Simulation summary

formula; case; theory; remark; result
gas-phase reaction Cu(Me-amd) + H2O → Cu(OH) + HMe-amd; Me-amd: N,N'-dimethylacetamidinato; PBE0-D3(BJ); not checked against measurements; reaction entropy at 298 K and 1 bar 19 J/(mol K)
Mo(N(CH3)2)4(g) + HI(g) → Mo(N(CH3)2)3I(g) + HN(CH3)2(g); -; ωB97X-D3(BJ); -; "entropy of reaction at 298 K and 1 bar 41.2 J/(mol K); reaction zero-point energy change ΔE_ZPE 17.4 kJ/mol"
the gas-phase silylation Ti(CH3)Cl3 + SiHCl3 → Ti(SiCl3)Cl3 + CH4; -; ωB97X-D3(BJ); -; "entropy of reaction at 298 K and 1 bar -30.7 J/(mol K); reaction zero-point energy change ΔE_ZPE 4.6 kJ/mol"
gas-phase abstraction Rh(MeCp)(chd) + Br → Rh(cyclo[CH2CHCHCHCHCH])(MeCp) + HBr; chd: 1,3-cyclohexadiene; ωB97X-D3(BJ); -; "entropy of reaction at 298 K and 1 bar 38.2 J/(mol K); reaction zero-point energy change ΔE_ZPE -19.5 kJ/mol"
the gas-phase ligand exchange ScCl3 + SiF4 → ScCl2F + SiClF3; -; ωB97X-D3(BJ); -; "entropy of reaction at 298 K and 1 bar 22.3 J/(mol K); reaction zero-point energy change ΔE_ZPE -1.5 kJ/mol"
gas-phase proton-transfer reaction In(CH3)2(NH2) + NH3 → In(CH3)(NH2)2 + CH4; -; ωB97X-D3(BJ); -; "entropy of reaction at 298 K and 1 bar -8.8 J/(mol K); reaction zero-point energy change ΔE_ZPE -0.5 kJ/mol"
Pt(CH3)2(cod)(g) + SiH2Cl2(g) → PtH(CH3)(cod)(g) + SiHCl2CH3(g); cod: 1,5-cyclooctadiene; ωB97X-D3(BJ); -; "entropy of reaction at 298 K and 1 bar 16.8 J/(mol K); reaction zero-point energy change ΔE_ZPE -0.1 kJ/mol"
gas-phase proton-transfer reaction Sn(CH3)(NH2)3 + NH3 → Sn(NH2)4 + CH4; -; ωB97X-D3(BJ); -; "entropy of reaction at 298 K and 1 bar -27.3 J/(mol K); reaction zero-point energy change ΔE_ZPE 0.3 kJ/mol"
gas-phase abstraction reaction of O atoms with Zn(CH3)2 to give Zn(CH2)(CH3) and OH; -; ωB97X-D3(BJ); -; "entropy of reaction at 298 K and 1 bar 30.2 J/(mol K); reaction zero-point energy change ΔE_ZPE -12.4 kJ/mol"
gas-phase reaction Mg(OMe)2 + NH3 → Mg(NH2)(OMe) + MeOH; -; PBE0-D3(BJ); not checked against measurements; reaction entropy at 298 K and 1 bar 25 J/(mol K)
gas-phase proton-transfer reaction MoH2(O)Cl2 + H2 → MoH3(O)Cl + HCl; -; ωB97X-D3(BJ); -; "entropy of reaction at 298 K and 1 bar 25.6 J/(mol K); reaction zero-point energy change ΔE_ZPE 6.5 kJ/mol"
protonolysis reaction SnCl4 + (CH3)3CNH2 → Sn((CH3)3CNH)Cl3 + HCl in the gas phase; -; ωB97X-D3(BJ); -; "entropy of reaction at 298 K and 1 bar -14.1 J/(mol K); reaction zero-point energy change ΔE_ZPE -12.3 kJ/mol"
gas-phase reaction In(OMe)3 + HF → InF(OMe)2 + MeOH; -; PBE0-D3(BJ); not checked against measurements; reaction entropy at 298 K and 1 bar 29 J/(mol K)
vapor-phase ligand metathesis of SiH3F with BH3 giving SiH4 and BH2F; -; ωB97X-D3(BJ); -; "entropy of reaction at 298 K and 1 bar 0.4 J/(mol K); reaction zero-point energy change ΔE_ZPE 0.5 kJ/mol"
the gas-phase protolysis SnH3Cl + H2 → SnH4 + HCl; -; ωB97X-D3(BJ); -; "entropy of reaction at 298 K and 1 bar 8.9 J/(mol K); reaction zero-point energy change ΔE_ZPE 3.7 kJ/mol"
the gas-phase protolysis In(CH3)3 + HN(CH3)2 → In(N(CH3)2)(CH3)2 + CH4; -; ωB97X-D3(BJ); -; "entropy of reaction at 298 K and 1 bar -44.3 J/(mol K); reaction zero-point energy change ΔE_ZPE -2.4 kJ/mol"
gas-phase reaction Si(CH3)3(NHSi(CH3)3) + SiCl(OSiH3)3 → SiCl(CH3)3 + Si(CH3)3(NHSi(OSiH3)3); "second reactant: a molecular model of a chloride; surface modeled: silica"; ωB97X-D3(BJ); -; entropy of reaction at 298 K and 1 bar -18.5 J/(mol K)
the gas-phase abstraction Al(N(CH3)2)3 + F → Al(CH3NCH2)(N(CH3)2)2 + HF; -; ωB97X-D3(BJ); -; "entropy of reaction at 298 K and 1 bar 37.6 J/(mol K); reaction zero-point energy change ΔE_ZPE -12.2 kJ/mol"
gas-phase proton-transfer reaction Ga(C2H5)2I + HI → Ga(C2H5)I2 + C2H6; -; ωB97X-D3(BJ); -; "entropy of reaction at 298 K and 1 bar 10.3 J/(mol K); reaction zero-point energy change ΔE_ZPE 13.7 kJ/mol"
gas-phase reaction [Al(SiH3)3]2 → 2 Al(SiH3)3; -; PBE0-D3(BJ); not checked against measurements; reaction entropy at 298 K and 1 bar 203 J/(mol K)
gas-phase abstraction Ru(PhEt)(chd) + F → Ru(cyclo[C(CHCH3)CHCHCHCHCH])(chd) + HF; PhEt: ethylbenzene, chd: 1,3-cyclohexadiene; ωB97X-D3(BJ); -; "entropy of reaction at 298 K and 1 bar 22.6 J/(mol K); reaction zero-point energy change ΔE_ZPE -12.7 kJ/mol"
bimolecular gas-phase abstraction step CF3 + Ga(CH3)3 → CHF3 + Ga(CH2)(CH3)2; -; ωB97X-D3(BJ); -; "entropy of reaction at 298 K and 1 bar 2.2 J/(mol K); reaction zero-point energy change ΔE_ZPE 1.6 kJ/mol"
gas-phase EtCp protonolysis (EtCp)Rh(CO)2 + HBr → RhBr(CO)2 + EtCpH; EtCpH: 1-ethylcyclopentadiene; ωB97X-D3(BJ); -; "entropy of reaction at 298 K and 1 bar 44.7 J/(mol K); reaction zero-point energy change ΔE_ZPE 8.9 kJ/mol"
the gas-phase reaction Ru(C2H5)Cp(CO)2 + Si(OH)3(Si(OH)3) → Ru(Si(OH)3)(C2H5)(CO)2 + Si(OH)3(cyclo[CHCHCHCHCH]); "second reactant: a molecular model of an oxygen vacancy, which is an Si-Si bond; surface modeled: silica"; ωB97X-D3(BJ) (ωB97X-V for some structures); -; "entropy of reaction at 298 K and 1 bar 10.6 J/(mol K); reaction zero-point energy change ΔE_ZPE -7.9 kJ/mol"